Formula & Space group & System & Theory & Remark & Result \\
\hline
In$_5$AgLa & P4/mmm, tetragonal & - & HSEsol & - & electronic density of states near the Fermi level (within about 0.4 eV) 0.340 states/eV per atom; G$_H$ 25.71 GPa; Young's modulus (Voigt–Reuss–Hill average) 67.61 GPa; elastic constant C$_{11}$ 105.0 GPa; elastic constant C$_{12}$ 25.55 GPa; elastic constant C$_{13}$ 45.94 GPa \\
TlCo$_3$Mn$_2$ & Cmmm, orthorhombic & - & DFT (PBEsol) & - & average volume per atom 12.6 Å³ per atom \\
SnGaMn & I4mm, tetragonal & +0.5% biaxial strain in the (001) plane & DFT (PBEsol) & - & electronic density of states near the Fermi level (within about 0.4 eV) 0.654 states/eV per atom; maximum phonon frequency at Γ (simulation cell) 209.8 cm^-1; maximum spin magnetic moment on a single atom 2.596 μ_B; total energy per atom referenced to zero strain 0.333 meV/atom; mean biaxial stress (tension positive) 0.662 GPa \\
LaRh3Al2 & P6/mmm & - & HSE12s+SOC & - & average volume per atom 17.1 Å³ per atom \\
AlSr$_2$O$_3$H & I4mm, tetragonal & - & DFT (PBEsol) & - & bulk modulus 104 GPa \\
LiSO$_3$F (lithium fluorosulfonate) & C2/m, monoclinic & +0.75% biaxial strain in the (001) plane & rVV10 & without LO-TO splitting & maximum zone-center phonon frequency (no LO-TO splitting) 1262 cm^-1 \\
HfCaGeO$_5$ & C2/c, monoclinic & - & mBJ & - & calculated minimum vertical band gap 5.927 eV \\
In$_2$Au$_2$MgBa & P$\bar{3}$m1, trigonal & - & r2SCAN meta-GGA & - & lowest zone-centre optic mode frequency (negative when imaginary) 41.94 cm^-1 \\
Al$_5$As$_4$Sb & I$\bar{4}$m2, tetragonal & -1% uniaxial strain along [001] & MS1 & - & average volume per atom 24.4 Å³ per atom \\
RuPd & P4/nmm & - & HSE06 hybrid DFT & - & calculated band gap E$_g$ 0.00 eV \\
CaCo2B2O & I4/mmm & - & HSE06 hybrid DFT & - & average volume per atom 10.1 Å³ per atom \\
Zn$_2$Ir$_2$LaB & P4/mmm, tetragonal & - & HSE12s & - & electronic density of states near the Fermi level (within about 0.2 eV) 0.227 states/eV per atom \\